Simulation summary

| crystal | symmetry | case | functional | remark | result | lab value |
|---|---|---|---|---|---|---|
| Sr2HfSnO6 | C2/m | on the lattice of Sr2TiSnO6 | r2SCAN meta-GGA | - | average distance from each atom to its closest neighbor 2.099 Å; average nearest-neighbor distance at the 6-coordinate Hf site 2.032 Å | - |
| In3Al2P3As2 | R3m | - | r²SCAN-L | - | ΔE_f -0.44 eV/atom | - |
| InGa5AlP7 | R3m | - | r²SCAN0+SOC | - | calculated E_g 2.72 eV | - |
| Li2ScRhO4 | P2/m | - | GGA-PBEsol | doubtful | CBM effective mass 1.19 m_0 | - |
| ZnB2O4 | C2/c | - | HISS | without LO-TO splitting | highest-frequency Γ mode without LO–TO splitting 1194 cm^-1 | - |
| CuAg | Fd-3m | on the lattice of PdAg | r2SCAN meta-GGA | - | resistivity ρ at 300 K 8.0 μΩ-cm | - |
| Zn2OS | I-42d | - | r²SCAN+D3(BJ) | - | CBM effective mass 0.19 m_0 | - |
| InGa3N4 | Pmm2 | - | r2SCAN meta-GGA | - | mean atomic volume 12.3 Å³ per atom | - |
| CsPb2F5 | I4/mmm | under uniaxial strain of -0.8% in the [100] direction | r2SCAN meta-GGA | - | strain energy per atom 0.291 meV/atom; tension-positive uniaxial stress -0.599 GPa | - |
| Sb3GaN2As2 | Amm2 | - | HSE06 hybrid DFT | - | ΔE_f 0.46 eV/atom | - |
| Ba3SrAsSe2I | Pm | - | B3LYP | - | mean atomic volume 39.1 Å³ per atom | - |
| vacancy-ordered double perovskite Rb2TiBr6 | - | - | DFT-LDA | - | ⟨ε_∞⟩ 4.281; orientationally averaged refractive index in the long-wavelength limit 2.069; birefringence (n_e − n_o) 0.000 | - |
| H2CdO2 | Cm | (001) biaxial strain, ε = +2% | revPBE0 | - | calculated smallest valence-to-conduction band gap at the same k-point 4.386 eV | - |
| TiNbVW | F-43m | at a pressure of 3 GPa | GGA-PBEsol | - | density of electronic states g(E) within roughly 0.2 eV on either side of the Fermi level 1.597 states/eV per atom; average v_F 3.985 10⁵ m/s | - |
| Sr3Sc2O6 | I4/mmm | (001) biaxial strain, ε = -1.2% | HSE06 hybrid DFT | - | calculated E_g 4.00 eV | - |
| Ca2SnGeS4 | P2/m | - | B3LYP | - | elastic Debye temperature θ_D 368.8 K | - |
| TaIrPtZn | I-4m2 | - | PET-OMat-S (machine-learned potential) | - | incompressibility 232 GPa | - |
| MgCa2F6 | P-31m | +3% uniaxial strain along [0001] | r2SCAN meta-GGA | - | mean atomic volume 13.6 Å³ per atom | - |
| GeSi2 | I-4m2 | -2.4% uniaxial strain along [001] | HSE06 hybrid DFT | - | calculated E_g 0.75 eV | - |
| Ba4Au4BiSb3 | P-43m | - | GGA-PBEsol | - | wavenumber of the lowest-lying optical phonon at the Brillouin zone centre (negative if imaginary) -25.47 cm^-1 | - |
| ScIrRhGa | F-43m | in the unit cell of ScIrCoGa | r²SCAN+SOC | - | density of electronic states g(E) within roughly 0.2 eV on either side of the Fermi level 0.123 states/eV per atom | - |
| ZrV5 | P2/m | - | r2SCAN meta-GGA | - | mean atomic volume 14.8 Å³ per atom | - |
| AgCu2Al | Ama2 | on the lattice of AgCu2Sn | r2SCAN meta-GGA | - | density of electronic states g(E) within roughly 0.2 eV on either side of the Fermi level 0.346 states/eV per atom | - |
| Ti2Pd3Ag | P4mm | - | DFT-LDA | - | mean atomic volume 14.9 Å³ per atom | - |
| Sn5SiC6 | Cm | - | HSE06 hybrid DFT | - | mean atomic volume 15.1 Å³ per atom | - |
| CuAu-ordered InGaSb2 | P-4m2 | 1 + 1 superlattice | PBEsol+D3(BJ)+SOC | - | calculated E_g 0.00 eV | Ga0.5In0.5Sb (alloy, F-43m): band gap = 0.34 eV |
| LiZn2AlSe4 | I-42m | - | vdW-DF2 | - | ΔE_f -1.00 eV/atom | - |
| Sc2SeTe2 | R-3m | - | rVV10 | - | elastic stiffness coefficient c33 49.95 GPa; elastic stiffness coefficient c44 14.17 GPa; VRH Poisson's ratio 0.243 | - |
| Zn2GeSiP4 | I-4 | - | r2SCAN meta-GGA | - | ΔE_f -0.35 eV/atom | - |
| MgCd2ZnO4 | R3m | - | HSE06 hybrid DFT | without LO-TO splitting | highest-frequency Γ mode without LO–TO splitting 615 cm^-1 | - |
| Si4GePt3 | R3 | - | rMS-RPBEl | - | ΔE_f -0.16 eV/atom | - |
| PdPt5 | C2/m | - | DFT-LDA | - | mean atomic volume 14.6 Å³ per atom | - |